{"formula": "CuAuO2", "sg": "P63/mmc, hexagonal", "case": "S substituting for O, site fraction 1/16", "xc": "PBEsol+DMFT", "largest lasting magnetic moment of any d shell in the paramagnetic regime [μ_B]": 0.733, "maximum short-time (τ = 0) d-shell moment [μ_B]": 0.997}
{"formula": "Ti8N4O", "sg": "P-4m2, tetragonal", "case": "neutral N vacancy (site 1 of 3), supercell size: 26 atoms", "xc": "PBEsol+DMFT", "largest lasting magnetic moment of any d shell in the paramagnetic regime [μ_B]": 0.200, "maximum short-time (τ = 0) d-shell moment [μ_B]": 1.614}
{"formula": "brownmillerite dicalcium aluminate", "case": "Nb substituting for Ca, site fraction 1/8", "xc": "PBEsol+DMFT", "largest lasting magnetic moment of any d shell in the paramagnetic regime [μ_B]": 2.769, "maximum short-time (τ = 0) d-shell moment [μ_B]": 2.895}
{"formula": "ZrNbNi2Ge4", "sg": "P4mm", "xc": "PBEsol+DMFT", "largest lasting magnetic moment of any d shell in the paramagnetic regime [μ_B]": 0.158, "maximum short-time (τ = 0) d-shell moment [μ_B]": 1.736}
{"formula": "Ti2CO", "sg": "I41/amd, tetragonal", "xc": "PBEsol+DMFT", "largest lasting magnetic moment of any d shell in the paramagnetic regime [μ_B]": 0.064, "maximum short-time (τ = 0) d-shell moment [μ_B]": 1.502, "quasiparticle mass enhancement": 1.184}
{"formula": "BaMnCoP2", "case": "thin film exposing the (100) face, thickness ≈ 8 Å, Ti substituted for the outermost Mn", "xc": "PBEsol+DMFT", "largest lasting magnetic moment of any d shell in the paramagnetic regime [μ_B]": 1.404, "maximum short-time (τ = 0) d-shell moment [μ_B]": 2.329, "quasiparticle mass enhancement": 1.952}
{"formula": "niobium monoxide", "sg": "Pm-3m, cubic", "case": "Pt substituting for Nb, site fraction 1/12", "xc": "PBEsol+DMFT", "largest lasting magnetic moment of any d shell in the paramagnetic regime [μ_B]": 0.231, "maximum short-time (τ = 0) d-shell moment [μ_B]": 1.611}
{"formula": "Mo3S3Br", "sg": "R-3", "case": "neutral Mo-on-Br antisite, 28-atom cell", "xc": "PBEsol+DMFT", "largest lasting magnetic moment of any d shell in the paramagnetic regime [μ_B]": 0.100, "maximum short-time (τ = 0) d-shell moment [μ_B]": 1.758}
{"formula": "LaCrF6", "sg": "Fm-3m, cubic", "xc": "PBEsol+DMFT", "largest lasting magnetic moment of any d shell in the paramagnetic regime [μ_B]": 2.928, "maximum short-time (τ = 0) d-shell moment [μ_B]": 3.013}
{"formula": "Hf3NiC", "sg": "Cmcm, orthorhombic", "xc": "PBEsol+DMFT", "largest lasting magnetic moment of any d shell in the paramagnetic regime [μ_B]": 0.060, "maximum short-time (τ = 0) d-shell moment [μ_B]": 1.057, "quasiparticle mass enhancement": 1.063}
{"formula": "MnRhAsO", "sg": "P4/nmm, tetragonal", "case": "neutral N at an interstitial site, supercell size: 32 atoms", "xc": "PBEsol+DMFT", "largest lasting magnetic moment of any d shell in the paramagnetic regime [μ_B]": 4.674, "maximum short-time (τ = 0) d-shell moment [μ_B]": 4.707}
{"formula": "Fe3Co4", "sg": "R-3m", "xc": "PBEsol+DMFT", "largest lasting magnetic moment of any d shell in the paramagnetic regime [μ_B]": 2.254, "maximum short-time (τ = 0) d-shell moment [μ_B]": 2.578}
{"formula": "Zr3NbSi4C8", "sg": "Pm, monoclinic", "xc": "PBEsol+DMFT", "largest lasting magnetic moment of any d shell in the paramagnetic regime [μ_B]": 0.086, "maximum short-time (τ = 0) d-shell moment [μ_B]": 1.639}
{"formula": "MnCd6", "sg": "Cmcm, orthorhombic", "xc": "PBEsol+DMFT", "largest lasting magnetic moment of any d shell in the paramagnetic regime [μ_B]": 3.315, "maximum short-time (τ = 0) d-shell moment [μ_B]": 3.446}
{"formula": "Ti3AuH3", "sg": "Pm-3n, cubic", "case": "neutral Au vacancy, supercell size: 28 atoms", "xc": "PBEsol+DMFT", "largest lasting magnetic moment of any d shell in the paramagnetic regime [μ_B]": 0.254, "maximum short-time (τ = 0) d-shell moment [μ_B]": 1.670}
{"formula": "MgVRuCo", "sg": "F-43m, cubic", "case": "neutral Ru vacancy, supercell size: 32 atoms", "xc": "PBEsol+DMFT", "largest lasting magnetic moment of any d shell in the paramagnetic regime [μ_B]": 0.202, "maximum short-time (τ = 0) d-shell moment [μ_B]": 1.923}
{"formula": "hexagonal perovskite barium nickelate", "case": "vanadium substituting for Ni, site fraction 1/6", "xc": "PBEsol+DMFT", "largest lasting magnetic moment of any d shell in the paramagnetic regime [μ_B]": 0.464, "maximum short-time (τ = 0) d-shell moment [μ_B]": 1.396}
{"formula": "Cr8Co", "sg": "I4/mmm, tetragonal", "xc": "PBEsol+DMFT", "largest lasting magnetic moment of any d shell in the paramagnetic regime [μ_B]": 0.862, "maximum short-time (τ = 0) d-shell moment [μ_B]": 1.990, "quasiparticle mass enhancement": 1.713}
{"formula": "Y2Ni2Se", "sg": "R-3m, rhombohedral", "xc": "PBEsol+DMFT", "largest lasting magnetic moment of any d shell in the paramagnetic regime [μ_B]": 0.101, "maximum short-time (τ = 0) d-shell moment [μ_B]": 1.006, "quasiparticle mass enhancement": 1.299}
{"formula": "SrNi2Al9", "sg": "P6/mmm", "case": "neutral Ni vacancy, 24-atom cell", "xc": "PBEsol+DMFT", "largest lasting magnetic moment of any d shell in the paramagnetic regime [μ_B]": 0.031, "maximum short-time (τ = 0) d-shell moment [μ_B]": 0.962}
{"formula": "Ca4HfNb3N8", "sg": "R-3m, rhombohedral", "case": "O substituting for N (next to 3 Ca and 3 Nb), x_O = 6.25%", "xc": "PBEsol+DMFT", "largest lasting magnetic moment of any d shell in the paramagnetic regime [μ_B]": 0.185, "maximum short-time (τ = 0) d-shell moment [μ_B]": 1.568}
{"formula": "RhCo", "sg": "I41/amd, tetragonal", "xc": "PBEsol+DMFT", "largest lasting magnetic moment of any d shell in the paramagnetic regime [μ_B]": 0.732, "maximum short-time (τ = 0) d-shell moment [μ_B]": 1.654, "quasiparticle mass enhancement": 1.922}
{"formula": "CoNi2Sb", "sg": "P4/mmm", "xc": "PBEsol+DMFT", "largest lasting magnetic moment of any d shell in the paramagnetic regime [μ_B]": 0.316, "maximum short-time (τ = 0) d-shell moment [μ_B]": 1.431}
{"formula": "V5S8", "sg": "C2/m", "case": "Ta substituting for V (site 2 of 3), 1 in 10", "xc": "PBEsol+DMFT", "largest lasting magnetic moment of any d shell in the paramagnetic regime [μ_B]": 2.174, "maximum short-time (τ = 0) d-shell moment [μ_B]": 2.534}